Crystal; Symmetry; Case; Method; Remark; Result
a shorted capacitor of wurtzite GaN (0001) between CoAl(110) electrodes; -; 8 cation planes thick, CsCl-type CoAl strained to fit the film, abrupt single-domain model; RPBE on r²SCAN+rVV10 geometries; "the same calculation in HSE06 missed its lab check; sensitive to spin; in GaN, electron barriers came out too high and hole barriers too low"; "electron Schottky barrier height with polarization pointing away from the interface 0.43 eV; φ_Bn at the interface where P points from the film into the electrode 1.21 eV; φ_Bp at the interface where P points from the electrode into the film 1.57 eV; E_F − E_V at the interface that the polarisation points towards 0.79 eV"
AlN(10-10), with one NH2 on each top Al and one H on each top N; -; "band of the Al-N stretch of NH2 bonded to Al (mixed with the motion of the slab's own bonds; one mode per cell) at the reacting site after the step N-H* + HfCl4 → N-HfCl3* + HCl, 0.9 nm² cell"; PBEsol; the product may have lower forms; mean length of the bonds involved in the stretch 1.829 Å
RuAl; Pm-3m; in shear on (110) along [1-11], other stresses relaxed; RPBE; "the same calculation in r2SCAN missed its lab check; in r2SCAN an instability sets in before the peak"; τ_ideal (true shear stress, first peak) 16.1 GPa
*CHNH → *CNH + *H on the Al/Co-terminated CoAl(110) facet; -; -; rev-vdW-DF2; not checked against measurements; reaction energy at infinite separation of the adsorbed species -0.01 eV
thermal ALD of Rh on Rh(111) from Rh(acac)(CO)2, then H2O; -; doses: 10 Pa for 2 s then 100 Pa for 10 s, with 5 s purges, acac: acetylacetonate; a mean-field microkinetic model on rev-vdW-DF2 (worse than guessing on published processes); "this model missed its lab check; the model has no sink for the precursor's carbon, so any that stays limits growth; saturation is unsure, as dense layers rebuild the surface; no growth of Rh, with solid C favoured; that may be false, as this functional puts deposition too far uphill"; net Rh atom uptake per ALD cycle at 200 °C 0.091 atoms/nm²
Br–Y pair (neutral atoms, isolated); -; lowest electronic state found, classical scattering by the repulsive part of the potential, by centre-of-mass energy; scalar-relativistic r²SCAN; not checked against measurements; "diffusion cross-section Q⁽¹⁾ at E = 100 eV 4.92 Å²; diffusion cross-section Q⁽¹⁾ at E = 300 eV 2.95 Å²; diffusion cross-section Q⁽¹⁾ at E = 1000 eV 1.53 Å²; diffusion cross-section Q⁽¹⁾ at E = 3000 eV 0.808 Å²"
clean W(110) surface; -; "reaction MoOCl4 → MoOCl3* + Cl* at a full inhibitor layer of 3-hexyne (bound by hexyne → C6H9* + ½ H2; 3.4 per nm²), 1.48 nm² cell, gas at 10 Pa"; transition-state theory on rev-vdW-DF2//r²SCAN+rVV10; "not checked against measurements; each molecule is taken to wait as the bound ion; its electronic state is in doubt; the adsorbed precursor is ionized, so this holds only at about one per cell; with estimated vibrations"; "Arrhenius activation energy E_a with the adsorbed state as initial state, T = 400 °C 1.34 eV; log10 of the surface reaction rate constant relative to the adsorbed state, k in s⁻¹, T = 400 °C 1.8; log10 of the gross forward rate per site in s⁻¹ at 400 °C, not corrected for the reverse reaction -1.2"
3C-SiC; F-43m; N on C's site next to a vacancy of Si, 3C polytype, charge 0, spin 3/2, about C3v symmetry, nucleus: Si with 4 C at 1.88 to 1.89 Å, 4.61 Å from the atom with the most spin, mean of 6 alike; HSE06; "a state with opposed spins is lower; not HSE06's ground state"; "local spin population from Voronoi analysis 0.006 electrons; integrated s spin density inside the atomic PAW sphere 0.001 electrons; p contribution to the site's PAW-sphere spin magnetisation 0.003 electrons; d-orbital spin population in the atom's PAW sphere 0.001 electrons"
AlCl3 adsorbed on bare Pd(111); -; coverage 0.95 per nm², intact; RPA@PBEsol//r²SCAN+rVV10; "not checked against measurements; counts from the monomer, though the vapour can be largely dimers"; adsorption energy, negative when adsorption is favourable -1.76 eV
HfO2 (polar orthorhombic Pca2₁) doped with Co on 9.38% of the cation sublattice and charge-balanced by vacancies on 4.69% of O sites; -; stress-free, one quasi-random Hf29Co3O61 cell, lowest unconstrained path found for polarization reversal in 32 formula units; PBEsol; not checked against measurements; ferroelectric switching energy barrier 13.0 meV per formula unit
few-layer MoS2 (5 layers, AbA CaC AcA CbC BcB stacking order); -; sites lettered from the bottom, anions in capitals; optB86b-vdW; not checked against measurements; "average electrostatic potential at the atoms of layer 2 relative to those of layer 1 (layers numbered from the bottom) 65.0 mV; average electrostatic potential at the atoms of layer 3 relative to those of layer 2 (layers numbered from the bottom) 0.1 mV; average electrostatic potential at the atoms of layer 4 relative to those of layer 3 (layers numbered from the bottom) -57.9 mV; average electrostatic potential at the atoms of layer 5 relative to those of layer 4 (layers numbered from the bottom) -9.1 mV"
Ga_Sn in free-standing puckered monolayer SnS; -; -; r²SCAN+rVV10; not checked against measurements; neutral formation energy referenced to solid Ga and α-Sn 0.53 eV
SiO2 on Si(110) (model 2); -; "Si atom (bonded to 4 O at 1.59 to 1.84 Å; 0.0 Å from the defect's centre; 3.3 Å into the amorphous SiO2 from the interface) at a Si dangling bond (backed by three O) (charge +1; 3.2 Å into the amorphous SiO2 from the interface) in a stack"; HSE06; one small model of the interface; ground-state IAO charge of Si 1.83 e
the gas-phase dissociative electron attachment e⁻ + BEt2 → BEt + C2H5⁻; -; -; PBE0-D3(BJ)//ωB97X-D3(BJ); not checked against measurements; thermodynamic energy threshold E_thr at 0 K 3.70 eV
α-Al2O3; R-3c; C on O's site next to a vacancy of O, charge -1, spin 1/2, about C1 symmetry, nucleus: Al with 5 O at 1.86 to 1.97 Å, with the most spin; DD-PBE0 on HSE06 geometries; the isotropic part lacks core polarization; "isotropic component of the aluminum-27 hyperfine interaction 329 MHz; axial hyperfine coupling constant b of ²⁷Al with A∥ = a + 2b 20.2 MHz"
PtSi; Pnma; Co on Pt's site; PBEsol + defect scattering theory; "not checked against measurements; the crystal distorts easily, so it may depend on the cell; spin-orbit coupling would change it"; "Tr(Δρ_0)/(3c) (c → 0) 1.19 μΩ cm per at.%; dilute-limit defect resistivity per at.% for current along a 1.33 μΩ cm per at.%; Δρ_0,b/c in the dilute limit 1.01 μΩ cm per at.%; specific residual resistivity along the c axis (dilute limit) 1.22 μΩ cm per at.%"